When Li3VTe4 in P-43m is calculated with PET-OMAD-S (machine-learned potential), the average volume per atom is 34.6 Å³ per atom.
We ran r2SCAN+rVV10 on CoNi$_7$ in Fm$\bar{3}$m, no. 225 and found that its average volume per atom is 10.5 Å³ per atom.
We ran GGA-PBEsol on K$_2$TeI$_2$Br$_2$ in Amm2, no. 38 and found that its average volume per atom is 39.4 Å³ per atom.
We ran MACE-MPA-0 (machine-learned potential) on HfNiGa in P$\bar{6}$2m, no. 189 (uniaxial strain ε = +1% along [0001]) and found that its average volume per atom is 15.5 Å³ per atom.
When Ag2SnCl6 in R-3 (-1% biaxial strain in the (0001) plane) is calculated with PET-OMAD-S+D3(BJ) (machine-learned potential), the average volume per atom is 22.3 Å³ per atom.
When Ca$_2$LuSbO$_6$ in C2/m, no. 12 is calculated with GGA-PBEsol, the average volume per atom is 13.0 Å³ per atom.
We ran PET-MAD-S 1.6+D3(BJ) (machine-learned potential) on W$_2$HfS$_5$Te in Cm, no. 8 and found that its average volume per atom is 20.8 Å³ per atom.
When TiAu$_4$ in Pnma, no. 62 (+1.5% equibiaxial strain in (001)) is calculated with EAM (force field), the average volume per atom is 17.7 Å³ per atom.